Calculated properties

- tetragonal BiCa$_{4}$Te$_{2}$I(100) surface (I4/mmm, #139), film thickness 15.8 Å: HSE06 hybrid DFT IP 4.33 eV
- Bi3Sb3S4Te5 (P1), sheet, 1 layer: HSE06+D3 (remark: doubtful) IP 5.47 eV
- orthorhombic CuYS$_{2}$(100) surface (Pnma, #62), film thickness 6.6 Å: SOGGA IP 5.28 eV
- fluorite-type HgF$_{2}$(110) surface, film thickness 21.5 Å: vdW-DF IP 7.43 eV
- TiNa$_{2}$O$_{3}$, (001)-oriented slab, approx. thickness 8 Å, K instead of the outermost Na: MGGAC IP 4.43 eV
- orthorhombic ordered Cs$_{0.2}$Rb$_{0.8}$Br(100) surface (Immm, #71), film thickness 9.8 Å: vdW-DF-cx IP 5.47 eV
- chalcopyrite ZnSnN2 (I-42d), (110) surface, 10.0 Å film: DFT (PBEsol) IP 5.44 eV
- tetragonal ordered CdS$_{0.2}$Se$_{0.8}$(100) surface (I$\bar{4}$m2, #119), film thickness 4.3 Å: SCAN+rVV10 IP 5.98 eV